Simulation summary

Compound  System  Theory  Remark  Result
Ca-doped BaTiO3 perovskite (3 Ca replacing Ba per 8 f.u.)  Pmm2 structure, single quasi-random cell, no applied stress, pseudo-cubic axes a, b, c from shortest to longest  DFT (LDA)  not checked against measurements; the perovskite cell's tilts and polarity may come from its cation order; includes local shifts around the defects  mean polar displacement of Ti along a 0.000 Å; mean polar displacement of Ti along b 0.000 Å; mean polar displacement of Ti along c 0.173 Å
a (001) superlattice of perovskite SrTiO3 and SrZrO3  1 and 1 cation planes in turn, stress-free, space group Pc, pseudocubic axes a ≤ b  DFT-PBEsol  not checked against measurements; omits the quantum motion that keeps real SrTiO3 non-polar  mean polar displacement of Ti along a 0.123 Å; mean polar displacement of Ti along b 0.123 Å; mean polar displacement of Ti along c 0.015 Å
zinc-doped TiO2 anatase (1 Zn in place of titanium and 1 vacant oxygen site in 8 formula units)  lowest-energy configuration found, zero stress, space group Cm, ideal anatase axes with a ≤ b  r2SCAN+rVV10  not checked against measurements; an anion lies between two sites, so this means little; includes local shifts around the defects  mean polar displacement of Ti along a 0.000 Å; mean polar displacement of Ti along b 0.019 Å; mean polar displacement of Ti along c 0.008 Å
Hf-doped SrTiO3 perovskite (1 Hf replacing Ti per 4 f.u.)  P1 phase, (001) film, biaxial strain of +2%, a ≤ b in pseudocubic notation  DFT (LDA)  not checked against measurements; for one orientation of the dopants; omits the quantum motion that keeps real SrTiO3 non-polar; includes local shifts around the defects  mean polar displacement of Ti along a 0.104 Å; mean polar displacement of Ti along b 0.104 Å; mean polar displacement of Ti along c 0.031 Å
rutile-structured TiO2 with Ti-site co-substitution of 1 Sc and 1 Ta per 16-f.u. supercell  lowest arrangement found, stress-free, space group Fmm2, the ideal rutile cell's axes a ≤ b  r2SCAN+rVV10  not checked against measurements; functionals disagree on how polar it is; its symmetry isn't settled; undoped rutile TiO2 comes out much too soft; includes local shifts around the defects  mean polar displacement of Ti along a 0.000 Å; mean polar displacement of Ti along b 0.000 Å; mean polar displacement of Ti along c 0.018 Å
anatase TiO2 with 1 Gd for Ti and 1 interstitial H in 8 formula units  lowest arrangement found, stress-free, space group P1, the ideal anatase cell's axes a ≤ b  DFT (LDA)  not checked against measurements; includes local shifts around the defects  mean polar displacement of Ti along a 0.024 Å; mean polar displacement of Ti along b 0.035 Å; mean polar displacement of Ti along c 0.049 Å
perovskite phase of SrTiO3  (110) film clamped to the lattice of SrRuO3, space group Cc, pseudocubic axes a ≤ b  DFT-PBEsol  not checked against measurements; functionals disagree on how polar it is; omits the quantum motion that keeps real SrTiO3 non-polar  mean polar displacement of Ti along a 0.050 Å; mean polar displacement of Ti along b 0.050 Å; mean polar displacement of Ti along c 0.061 Å
anatase TiO2 with 1 Sn for Ti in 8 formula units  (001) film at +2% biaxial strain, space group P2, the ideal anatase cell's axes a ≤ b  r2SCAN+rVV10  not checked against measurements; functionals disagree on whether it's polar; includes local shifts around the defects  mean polar displacement of Ti along a 0.003 Å; mean polar displacement of Ti along b 0.003 Å; mean polar displacement of Ti along c 0.000 Å; ionic polarization from formal charges 0.8 μC/cm²
rutile TiO2 with 2 Al for Ti and 1 O vacancy in 8 formula units  lowest arrangement found, (001) film at 0% biaxial strain, space group Cm, the ideal rutile cell's axes a ≤ b  DFT (LDA)  not checked against measurements; undoped rutile TiO2 comes out much too soft; includes local shifts around the defects  mean polar displacement of Ti along a 0.033 Å; mean polar displacement of Ti along b 0.033 Å; mean polar displacement of Ti along c 0.041 Å; ionic polarization from formal charges 11.5 μC/cm²
anatase TiO2 co-doped with 1 La on Ti and 1 F on O sites per 8 formula units  lowest-energy configuration found, zero stress, space group Cm, ideal anatase axes with a ≤ b  r2SCAN+rVV10  not checked against measurements; functionals give different space groups; includes local shifts around the defects  mean polar displacement of Ti along a 0.030 Å; mean polar displacement of Ti along b 0.000 Å; mean polar displacement of Ti along c 0.068 Å
r-TiO2 (rutile phase)  (100) film strained 50% of the way to the lattice of RuO2, space group Pnn2, the ideal rutile cell's axes  DFT (LDA)  not checked against measurements; functionals disagree on how polar it is; undoped rutile TiO2 comes out much too soft  mean polar displacement of Ti along a 0.000 Å; mean polar displacement of Ti along b 0.000 Å; mean polar displacement of Ti along c 0.043 Å
a (100) superlattice of rutile TiO2 and SnO2  2 and 2 cation planes in turn, stress-free, space group Pc, the ideal rutile cell's axes  DFT (LDA)  not checked against measurements; undoped rutile TiO2 comes out much too soft  mean polar displacement of Ti along a 0.000 Å; mean polar displacement of Ti along b 0.008 Å; mean polar displacement of Ti along c 0.132 Å
rutile TiO2 with 1 Ga for Ti and 1 interstitial H in 16 formula units  lowest arrangement found, stress-free, space group P1, the ideal rutile cell's axes a ≤ b  DFT-PBEsol  not checked against measurements; the rutile cell can't hold a distortion that may lower it; undoped rutile TiO2 comes out much too soft; includes local shifts around the defects  mean polar displacement of Ti along a 0.008 Å; mean polar displacement of Ti along b 0.013 Å; mean polar displacement of Ti along c 0.011 Å
rutile TiO2 with 2 Ti replaced by Lu and 1 oxygen vacancy in a supercell of 8 formula units  minimum-energy arrangement among those tried, cell and ions relaxed to zero stress, Imm2, a ≤ b along the undistorted rutile axes  r2SCAN+rVV10  not checked against measurements; undoped rutile TiO2 comes out much too soft; includes local shifts around the defects  mean polar displacement of Ti along a 0.070 Å; mean polar displacement of Ti along b 0.070 Å; mean polar displacement of Ti along c 0.000 Å; ionic polarization from formal charges 9.6 μC/cm²
perovskite SrTiO3 with 4 Ca for Sr in 8 formula units  one quasi-random cell, (110) film at 0% biaxial strain, space group Pm, pseudocubic axes a ≤ b  r2SCAN+rVV10  not checked against measurements; the perovskite cell's tilts and polarity may come from its cation order; for one orientation of the dopants; omits the quantum motion that keeps real SrTiO3 non-polar; includes local shifts around the defects  mean polar displacement of Ti along a 0.002 Å; mean polar displacement of Ti along b 0.147 Å; mean polar displacement of Ti along c 0.000 Å
perovskite CaTiO3 with 1 Sc for Ti and 1 Ta for Ti in 8 formula units  lowest arrangement found, stress-free, space group P1, pseudocubic axes a ≤ b ≤ c  DFT-PBEsol  not checked against measurements; includes local shifts around the defects  mean polar displacement of Ti along a 0.019 Å; mean polar displacement of Ti along b 0.003 Å; mean polar displacement of Ti along c 0.064 Å
rutile TiO2 with 1 Al for Ti and 1 F for O in 8 formula units  lowest arrangement found, (110) film clamped to the lattice of RuO2, space group Cm, the ideal rutile cell's axes a ≤ b  r2SCAN+rVV10  not checked against measurements; undoped rutile TiO2 comes out much too soft; includes local shifts around the defects  mean polar displacement of Ti along a 0.012 Å; mean polar displacement of Ti along b 0.012 Å; mean polar displacement of Ti along c 0.139 Å
Zr-doped SrTiO3 perovskite (1 Zr replacing Ti per 4 f.u.)  pseudomorphic (110) film on SrRuO3, P1 phase, pseudocubic frame with a ≤ b  r2SCAN+rVV10  not checked against measurements; for one orientation of the dopants; omits the quantum motion that keeps real SrTiO3 non-polar; includes local shifts around the defects  mean polar displacement of Ti along a 0.054 Å; mean polar displacement of Ti along b 0.051 Å; mean polar displacement of Ti along c 0.050 Å
anatase TiO2 co-doped with 1 Lu on Ti and 1 F on O sites per 8 formula units  lowest arrangement found, stress-free, space group Cmm2, the ideal anatase cell's axes a ≤ b  DFT-PBEsol  not checked against measurements; includes local shifts around the defects  mean polar displacement of Ti along a 0.000 Å; mean polar displacement of Ti along b 0.000 Å; mean polar displacement of Ti along c 0.046 Å
anatase TiO2 with 1 Sr for Ti and 1 O vacancy in 16 formula units  lowest arrangement found, stress-free, space group Pm, the ideal anatase cell's axes a ≤ b  r2SCAN+rVV10  not checked against measurements; includes local shifts around the defects  mean polar displacement of Ti along a 0.015 Å; mean polar displacement of Ti along b 0.000 Å; mean polar displacement of Ti along c 0.036 Å
perovskite SrTiO3 with 1 Mg for Ti and 2 La for Sr in 4 formula units  lowest arrangement found, stress-free, space group P1, pseudocubic axes a ≤ b ≤ c  DFT-PBEsol  not checked against measurements; omits the quantum motion that keeps real SrTiO3 non-polar; includes local shifts around the defects  mean polar displacement of Ti along a 0.002 Å; mean polar displacement of Ti along b 0.027 Å; mean polar displacement of Ti along c 0.062 Å
CaTiO3-based perovskite alloy with 1 Y on the Ti sublattice and 1 F on the O sublattice per 8 formula units  lowest-energy config. found, stress = 0, SG P1, pseudocubic a ≤ b ≤ c  DFT-PBEsol  not checked against measurements; includes local shifts around the defects  mean polar displacement of Ti along a 0.060 Å; mean polar displacement of Ti along b 0.066 Å; mean polar displacement of Ti along c 0.012 Å
rutile TiO2 with 2 Ti replaced by Gd and 1 oxygen vacancy in a supercell of 16 formula units  lowest in energy of the arrangements tried, relaxed to σ_ij = 0, P1 space group, indexed on the ideal rutile cell with a ≤ b  DFT (LDA)  not checked against measurements; the rutile cell is partly reconstructed; the rutile cell can't hold a distortion that may lower it; undoped rutile TiO2 comes out much too soft; includes local shifts around the defects  mean polar displacement of Ti along a 0.042 Å; mean polar displacement of Ti along b 0.042 Å; mean polar displacement of Ti along c 0.025 Å
Ba-deficient perovskite BaTiO3 with 1 Ba-site vacancy and 2 Ba-site Y per 8 f.u.  lowest-energy configuration found, zero stress, space group P4mm, pseudocubic axes with a ≤ b ≤ c  DFT (LDA)  not checked against measurements; functionals give different forms of the perovskite cell; includes local shifts around the defects  mean polar displacement of Ti along a 0.000 Å; mean polar displacement of Ti along b 0.000 Å; mean polar displacement of Ti along c 0.251 Å
CaTiO3 (perovskite, 8 f.u.) with 1 Sc-for-Ti and 1 Nb-for-Ti substitutions  lowest-energy config. found, stress = 0, SG P1, pseudocubic a ≤ b ≤ c  DFT-PBEsol  not checked against measurements; includes local shifts around the defects  mean polar displacement of Ti along a 0.015 Å; mean polar displacement of Ti along b 0.003 Å; mean polar displacement of Ti along c 0.062 Å
perovskite phase of BaTiO3  epitaxial (110) film, in-plane biaxial strain of +2%, monoclinic Cm, pseudocubic a ≤ b  r2SCAN+rVV10  not checked against measurements  mean polar displacement of Ti along a 0.125 Å; mean polar displacement of Ti along b 0.124 Å; mean polar displacement of Ti along c 0.156 Å
rutile TiO2 with 2 Al for Ti and 1 O vacancy in 16 formula units  lowest arrangement found, (110) film at +2% biaxial strain, space group Cm, the ideal rutile cell's axes a ≤ b  DFT (LDA)  not checked against measurements; the rutile cell can't hold a distortion that may lower it; for one orientation of the dopants; undoped rutile TiO2 comes out much too soft; includes local shifts around the defects  mean polar displacement of Ti along a 0.034 Å; mean polar displacement of Ti along b 0.034 Å; mean polar displacement of Ti along c 0.055 Å
rutile TiO2 with 2 Ti replaced by Sc and 1 oxygen vacancy in a supercell of 8 formula units  min-energy config. found, (001) film, +2% biaxial strain, SG Imm2, ideal rutile axes, a ≤ b  DFT (LDA)  not checked against measurements; undoped rutile TiO2 comes out much too soft; includes local shifts around the defects  mean polar displacement of Ti along a 0.054 Å; mean polar displacement of Ti along b 0.054 Å; mean polar displacement of Ti along c 0.000 Å; ionic polarization from formal charges 6.7 μC/cm²
anatase TiO2 with 4 interstitial H and 1 Ti vacancy in 8 formula units  most stable configuration found, fully relaxed cell, P1 symmetry, ideal anatase axes with a ≤ b  r2SCAN+rVV10  not checked against measurements; includes local shifts around the defects  mean polar displacement of Ti along a 0.008 Å; mean polar displacement of Ti along b 0.021 Å; mean polar displacement of Ti along c 0.026 Å; ionic polarization from formal charges 4.5 μC/cm²
Sn-doped BaTiO3 perovskite (6 Sn replacing Ti per 8 f.u.)  one quasi-random atomic arrangement, vanishing stress tensor, symmetry P4mm, pseudo-cubic axes a, b, c from shortest to longest  DFT (LDA)  not checked against measurements; includes local shifts around the defects  mean polar displacement of Ti along a 0.000 Å; mean polar displacement of Ti along b 0.000 Å; mean polar displacement of Ti along c 0.137 Å; ionic polarization from formal charges 5.9 μC/cm²
perovskite phase of SrTiO3  (001) film at +1% biaxial strain, space group Ima2, pseudocubic axes a ≤ b  DFT-PBEsol  not checked against measurements; omits the quantum motion that keeps real SrTiO3 non-polar  mean polar displacement of Ti along a 0.091 Å; mean polar displacement of Ti along b 0.090 Å; mean polar displacement of Ti along c 0.000 Å
anatase TiO2 with 1 La for Ti and 1 F for O in 16 formula units  lowest arrangement found, stress-free, space group Pm, the ideal anatase cell's axes a ≤ b  DFT-PBEsol  not checked against measurements; includes local shifts around the defects  mean polar displacement of Ti along a 0.013 Å; mean polar displacement of Ti along b 0.000 Å; mean polar displacement of Ti along c 0.000 Å